Computed values

| formula | case | theory | remark | coverage-induced shift of the transition-state energy from its clean-surface value, both relative to the gas phase [eV] |
|---|---|---|---|---|
| Cl transfer to the surface (MoO$_2$Cl$_2$* → MoO$_2$Cl* + Cl*) on the Si-terminated Mo$_3$Si(110) slab with a preadsorbed Mo layer of 17.7 atoms nm⁻² | in-plane cell area 1.35 nm² | optB88-vdW//rev-vdW-DF2 | the same calculation in rev-vdW-DF2 missed its lab check on clean surfaces' barriers; the clean surface's value is doubtful | -4.64 |
| reaction Al(N(CH3)2)3* → Al(N(CH3)2)2* + N(CH3)2* on Al-terminated θ-CuAl2(001) precovered with 6.6 I per nm² | in-plane cell area 1.83 nm² | optB88-vdW//rev-vdW-DF2 | the same calculation in rev-vdW-DF2 missed its lab check on clean surfaces' barriers; the surface itself rearranges; only an estimate, as no saddle converged; it binds differently on the clean surface; further bonds break past the saddle | 5.02 |
| the reaction CH3OH* → CH2OH* + H* on Ru(10-15) precovered with 1.8 (EtCp) per nm² | 1.69 nm² cell | RPBE//rev-vdW-DF2 | the clean surface's cell may differ in width | 0.52 |
| reaction NiCp(NO)* → Ni(NO)* + (Cp)* on Ni-terminated δ-Ni2Si(100) (axes b < a < c) precovered with 7.6 H per nm² | in-plane cell area 1.05 nm² | rev-vdW-DF2 | this method missed its lab check on clean surfaces' barriers; the barrier may be too high, as the path starts above the reactants' lowest state; the layer rearranges into a higher form than its reference, and a lower one may exist; the clean surface was searched harder than the layer | 1.03 |